Calculated properties

Ca2MgScS4 (P2/m)
functional: r²SCAN
interband ε2 (0.5 eV): 0.70
interband ε2 (0.75 eV): 0.30
interband ε2 (1 eV): 0.25
interband ε2 (1.25 eV): 0.71
interband ε2 (1.5 eV): 1.4
interband ε2 (2 eV): 1.1